Relaxed structures from a DFT study of As substituting for Si at the coincidence interface of tetragonal MoSi2(110) with Ru(0001)

They can include metastable forms and reference structures, such as a clean host or a free molecule. Learned potentials proposed many of the starting structures, and made any amorphous part.

A slab (AsMo42Ru76Si83), relaxed in r2SCAN with the first 40 atoms held:
202
Lattice="11.2827 3.9183 0 2.2264 11.755 0 0 0 32.8" pbc="T T F"
Ru 11.174 4.045 12.641
Ru 4.517 6.763 12.632
Ru 7.718 11.385 12.621
Ru 8.414 4.146 12.697
Ru 5.794 4.339 12.726
Ru 3.049 4.601 12.699
Ru 10.044 6.391 12.733
Ru 10.327 11.201 12.713
Ru 9.198 13.716 12.724
Ru 4.152 2.087 12.823
Ru 1.459 2.294 12.751
Ru 1.868 7.049 12.75
Ru 11.603 8.72 12.773
Ru 8.821 8.961 12.766
Ru 7.291 6.722 12.864
Ru 6.128 9.218 12.923
Ru 3.401 9.275 12.852
Ru 4.854 11.588 12.882
Ru 11.992 13.379 12.906
Si 9.343 4.796 14.847
Si 4.746 4.825 14.857
Si 2.537 6.048 14.893
Si 11.501 6.079 14.883
Si 4.74 10 14.894
Si 9.266 10.03 14.899
Si 9.257 12.56 14.854
Si 2.491 0.957 14.975
Mo 2.497 3.477 15.039
Mo 4.809 7.426 15.013
Si 2.464 8.647 14.961
Si 7.117 8.63 14.982
Mo 2.495 11.251 15.018
Mo 6.958 11.342 15.02
Mo 11.532 11.267 15.026
Si 4.84 2.19 15.078
Mo 7.038 3.479 15.077
Si 7.064 5.976 15.079
Mo 9.29 7.379 15.06
Si 11.446 14.008 15.076
Si 11.501 8.676 15.174
Ru 1.372 0.729 6.511
Ru 5.635 2.796 6.507
Ru 2.915 2.999 6.505
Ru 9.909 4.867 6.519
Ru 7.189 5.072 6.51
Ru 4.447 5.258 6.515
Ru 1.715 5.476 6.505
Ru 11.455 7.127 6.506
Ru 8.716 7.33 6.509
Ru 5.991 7.541 6.511
Ru 3.256 7.749 6.511
Ru 10.263 9.6 6.507
Ru 7.521 9.809 6.509
Ru 4.792 10.016 6.5
Ru 2.057 10.22 6.51
Ru 11.8 11.878 6.505
Ru 9.079 12.08 6.518
Ru 6.333 12.277 6.511
Ru 10.61 14.334 6.508
Ru 4.211 2.101 8.541
Ru 1.479 2.312 8.541
Ru 11.229 3.955 8.535
Ru 8.477 4.163 8.547
Ru 5.771 4.367 8.541
Ru 3.005 4.572 8.527
Ru 10.03 6.458 8.531
Ru 7.293 6.657 8.547
Ru 4.568 6.859 8.534
Ru 1.827 7.06 8.541
Ru 11.568 8.707 8.527
Ru 8.835 8.914 8.539
Ru 6.091 9.121 8.54
Ru 3.371 9.335 8.532
Ru 10.39 11.171 8.528
Ru 7.628 11.384 8.539
Ru 4.909 11.585 8.538
Ru 11.926 13.449 8.547
Ru 9.183 13.671 8.54
Ru 1.382 0.717 10.647
Ru 2.902 2.999 10.631
Ru 9.895 4.87 10.58
Ru 4.45 5.242 10.569
Ru 8.72 7.341 10.645
Ru 3.259 7.77 10.64
Ru 7.504 9.788 10.649
Ru 11.8 11.869 10.638
Ru 9.089 12.091 10.574
Ru 5.611 2.781 10.663
Ru 7.18 5.116 10.667
Ru 1.713 5.489 10.664
Ru 11.46 7.13 10.671
Ru 5.987 7.553 10.669
Ru 10.257 9.593 10.675
Ru 4.79 10.014 10.657
Ru 2.063 10.216 10.676
Ru 6.318 12.282 10.67
Ru 10.644 14.311 10.664
Si 3.64 4.119 17.241
Si 8.166 4.116 17.248
Si 3.655 6.745 17.218
Si 5.894 8.041 17.246
Si 5.879 10.654 17.225
Si 10.405 10.655 17.243
Si 3.609 11.944 17.23
Si 12.648 11.95 17.246
Si 8.12 11.956 17.226
Mo 3.637 1.513 17.261
Si 1.382 2.815 17.252
Si 5.925 2.826 17.28
Mo 1.395 5.432 17.268
Mo 5.893 5.433 17.274
Mo 10.423 5.419 17.276
Si 8.169 6.734 17.264
Si 10.382 8.026 17.295
Mo 3.636 9.338 17.256
Mo 8.138 9.358 17.259
Mo 10.393 13.244 17.266
Si 12.667 14.566 17.259
Si 4.762 2.154 19.518
Mo 2.515 3.468 19.524
Mo 7.034 3.467 19.528
Si 4.777 4.779 19.52
Si 9.302 4.776 19.515
Si 2.504 6.077 19.526
Si 7.009 6.071 19.509
Si 11.533 6.069 19.513
Mo 4.765 7.384 19.526
Mo 9.281 7.39 19.526
Si 2.515 8.696 19.509
Si 7.026 8.705 19.509
Si 11.553 8.701 19.522
Si 4.745 9.991 19.507
Si 9.261 9.997 19.518
Mo 2.494 11.301 19.526
Mo 7.009 11.306 19.522
Mo 11.529 11.301 19.526
Si 4.756 12.613 19.518
Si 9.274 12.613 19.52
Si 11.509 13.903 19.512
Si 8.177 6.748 21.732
Mo 3.648 1.51 21.782
Si 1.394 2.817 21.783
Si 5.913 2.816 21.785
Si 3.631 4.114 21.781
Si 8.158 4.105 21.779
Mo 1.381 5.426 21.784
Mo 5.9 5.426 21.787
Mo 10.41 5.428 21.785
Si 3.643 6.74 21.786
Si 5.876 8.044 21.773
Si 10.404 8.037 21.795
Mo 3.629 9.344 21.781
Mo 8.144 9.341 21.786
Si 5.889 10.66 21.78
Si 10.408 10.656 21.784
Si 3.614 11.951 21.785
Si 8.129 11.953 21.783
Si 12.649 11.952 21.783
Mo 10.392 13.262 21.783
Si 12.659 14.569 21.781
Mo 2.508 3.464 24.03
Mo 7.033 3.469 24.033
Mo 4.764 7.386 24.032
Mo 9.286 7.389 24.036
Mo 2.498 11.299 24.026
Mo 7.009 11.312 24.027
Mo 11.527 11.304 24.028
Si 4.759 2.149 24.071
Si 9.345 4.746 24.075
Si 4.735 4.754 24.076
Si 2.485 6.074 24.072
As 7.014 6.074 24.076
Si 11.524 6.072 24.07
Si 2.512 8.703 24.069
Si 11.55 8.701 24.071
Si 7.024 8.756 24.074
Si 4.737 9.988 24.07
Si 9.26 9.988 24.07
Si 4.764 12.619 24.07
Si 9.281 12.616 24.07
Si 11.504 13.899 24.07
Mo 3.649 1.509 26.222
Mo 1.379 5.428 26.223
Mo 5.892 5.425 26.213
Mo 10.417 5.423 26.221
Mo 3.627 9.344 26.22
Mo 8.144 9.35 26.22
Mo 10.392 13.261 26.22
Si 1.415 2.827 26.311
Si 5.931 2.831 26.318
Si 3.606 4.102 26.321
Si 8.132 4.094 26.336
Si 3.662 6.749 26.316
Si 5.854 8.03 26.334
Si 10.389 8.029 26.308
Si 5.912 10.671 26.311
Si 10.428 10.671 26.311
Si 3.594 11.939 26.308
Si 8.11 11.942 26.308
Si 12.626 11.941 26.308
Si 12.679 14.584 26.311
Si 8.231 6.778 26.42

A slab (AsMo42Ru76Si83), relaxed in r2SCAN with the first 40 atoms held:
202
Lattice="11.2827 3.9183 0 2.2264 11.755 0 0 0 32.8" pbc="T T F"
Ru 11.174 4.045 12.641
Ru 4.517 6.763 12.632
Ru 7.718 11.385 12.621
Ru 8.414 4.146 12.697
Ru 5.794 4.339 12.726
Ru 3.049 4.601 12.699
Ru 10.044 6.391 12.733
Ru 10.327 11.201 12.713
Ru 9.198 13.716 12.724
Ru 4.152 2.087 12.823
Ru 1.459 2.294 12.751
Ru 1.868 7.049 12.75
Ru 11.603 8.72 12.773
Ru 8.821 8.961 12.766
Ru 7.291 6.722 12.864
Ru 6.128 9.218 12.923
Ru 3.401 9.275 12.852
Ru 4.854 11.588 12.882
Ru 11.992 13.379 12.906
Si 9.343 4.796 14.847
Si 4.746 4.825 14.857
Si 2.537 6.048 14.893
Si 11.501 6.079 14.883
Si 4.74 10 14.894
Si 9.266 10.03 14.899
Si 9.257 12.56 14.854
Si 2.491 0.957 14.975
Mo 2.497 3.477 15.039
Mo 4.809 7.426 15.013
Si 2.464 8.647 14.961
Si 7.117 8.63 14.982
Mo 2.495 11.251 15.018
Mo 6.958 11.342 15.02
Mo 11.532 11.267 15.026
Si 4.84 2.19 15.078
Mo 7.038 3.479 15.077
Si 7.064 5.976 15.079
Mo 9.29 7.379 15.06
Si 11.446 14.008 15.076
Si 11.501 8.676 15.174
As 8.491 4.168 4.768
Ru 10.596 14.19 6.449
Ru 1.364 0.726 6.51
Ru 5.598 2.781 6.509
Ru 2.911 3.012 6.507
Ru 10.037 4.921 6.468
Ru 7.061 5.151 6.454
Ru 4.455 5.253 6.513
Ru 1.711 5.476 6.504
Ru 11.447 7.121 6.503
Ru 8.723 7.377 6.513
Ru 5.994 7.539 6.506
Ru 3.244 7.743 6.513
Ru 10.274 9.591 6.509
Ru 7.502 9.793 6.51
Ru 4.786 10.039 6.5
Ru 2.09 10.191 6.512
Ru 11.806 11.884 6.5
Ru 9.075 12.078 6.516
Ru 6.356 12.27 6.51
Ru 4.204 2.098 8.54
Ru 1.48 2.312 8.544
Ru 11.231 3.95 8.534
Ru 8.475 4.16 8.545
Ru 5.773 4.359 8.541
Ru 3 4.572 8.529
Ru 10.026 6.461 8.532
Ru 7.294 6.661 8.545
Ru 4.567 6.861 8.536
Ru 1.828 7.056 8.542
Ru 11.57 8.709 8.53
Ru 8.834 8.922 8.538
Ru 6.084 9.124 8.543
Ru 3.377 9.328 8.531
Ru 10.393 11.169 8.53
Ru 7.626 11.375 8.542
Ru 4.915 11.588 8.54
Ru 11.928 13.453 8.547
Ru 9.178 13.674 8.536
Ru 1.382 0.718 10.644
Ru 2.901 2.996 10.636
Ru 9.891 4.867 10.575
Ru 4.451 5.242 10.566
Ru 3.261 7.769 10.643
Ru 11.8 11.871 10.635
Ru 9.091 12.092 10.571
Ru 5.613 2.782 10.674
Ru 7.185 5.111 10.664
Ru 1.712 5.49 10.665
Ru 11.46 7.129 10.669
Ru 8.72 7.341 10.655
Ru 5.987 7.551 10.666
Ru 10.255 9.594 10.677
Ru 7.505 9.787 10.652
Ru 4.787 10.013 10.661
Ru 2.063 10.215 10.688
Ru 6.317 12.284 10.673
Ru 10.643 14.318 10.663
Si 3.641 4.12 17.244
Si 3.654 6.744 17.221
Mo 3.635 9.338 17.249
Si 5.879 10.653 17.228
Si 10.404 10.654 17.245
Si 3.61 11.945 17.233
Si 12.649 11.949 17.249
Si 8.12 11.955 17.229
Mo 3.637 1.513 17.256
Si 1.382 2.815 17.253
Si 5.925 2.826 17.282
Si 8.167 4.116 17.251
Mo 1.394 5.432 17.264
Mo 5.893 5.432 17.269
Mo 10.423 5.419 17.271
Si 8.167 6.733 17.267
Si 5.894 8.041 17.25
Si 10.381 8.026 17.302
Mo 8.138 9.357 17.254
Mo 10.392 13.243 17.262
Si 12.666 14.566 17.26
Si 4.764 2.154 19.518
Mo 2.516 3.468 19.518
Mo 7.036 3.464 19.521
Si 4.781 4.782 19.525
Si 9.3 4.776 19.517
Si 2.507 6.078 19.53
Si 7.013 6.073 19.52
Si 11.532 6.068 19.512
Mo 4.764 7.385 19.518
Mo 9.277 7.388 19.526
Si 2.516 8.695 19.512
Si 7.025 8.701 19.514
Si 11.551 8.7 19.522
Si 4.747 9.989 19.512
Si 9.258 9.994 19.522
Mo 2.495 11.3 19.518
Mo 7.009 11.305 19.517
Mo 11.528 11.3 19.522
Si 4.757 12.612 19.518
Si 9.274 12.611 19.521
Si 11.51 13.903 19.513
Mo 3.649 1.51 21.773
Si 1.393 2.818 21.777
Si 5.915 2.817 21.781
Si 3.637 4.119 21.78
Si 8.154 4.116 21.784
Mo 1.375 5.425 21.771
Mo 5.906 5.417 21.775
Mo 10.416 5.422 21.77
Si 3.647 6.74 21.805
Si 8.154 6.733 21.795
Si 5.88 8.032 21.777
Si 10.398 8.033 21.782
Mo 8.138 9.34 21.785
Mo 3.626 9.351 21.772
Si 5.888 10.652 21.788
Si 10.405 10.652 21.786
Si 3.618 11.946 21.781
Si 8.129 11.951 21.781
Si 12.649 11.951 21.782
Mo 10.393 13.26 21.776
Si 12.657 14.569 21.779
Mo 2.512 3.471 24.015
Mo 7.039 3.467 24.024
Mo 4.73 7.366 23.979
Mo 9.293 7.369 24.018
Mo 2.503 11.296 24.018
Mo 7.009 11.325 24.021
Mo 11.513 11.299 24.026
Si 4.768 2.166 24.055
Si 4.792 4.794 24.069
Si 9.307 4.772 24.057
Si 2.485 6.072 24.061
Si 6.998 6.1 24.096
Si 11.533 6.065 24.051
Si 2.526 8.696 24.068
Si 7.009 8.686 24.093
Si 11.536 8.696 24.055
Si 4.766 9.96 24.092
Si 9.234 9.976 24.073
Si 4.766 12.622 24.058
Si 9.277 12.619 24.069
Si 11.511 13.899 24.064
Mo 3.659 1.558 26.209
Mo 1.347 5.43 26.206
Mo 10.448 5.384 26.207
Mo 5.921 5.463 26.242
Mo 3.678 9.34 26.237
Mo 8.099 9.316 26.227
Mo 10.398 13.256 26.224
Si 1.411 2.837 26.273
Si 5.931 2.903 26.282
Si 8.165 4.105 26.28
Si 3.6 4.151 26.278
Si 3.652 6.747 26.263
Si 8.222 6.706 26.32
Si 10.369 7.989 26.295
Si 10.361 10.625 26.275
Si 5.907 10.724 26.326
Si 3.637 11.948 26.273
Si 12.638 11.928 26.278
Si 8.098 11.951 26.292
Si 12.741 14.536 26.277
